Calculated properties

When a surface Al atom (bonded to 3 N, and to F of the adsorbate; 0.1 Å above the adsorbate-free surface's top heavy atom) beside reacted hexafluoroacetylacetone (enol) (split into C5H2F5O2 (on Al and N) and F (on Al)) on clean AlN(10-10) surface (coverage 1.08 per nm²) is calculated with r²SCAN+rVV10 (remark: other products may be lower), the smallest bonded Al–N distance is 1.82 Å, the longest Al-N bond distance is 1.94 Å and the Al(surface)-F(adsorbate) bond distance is 1.68 Å.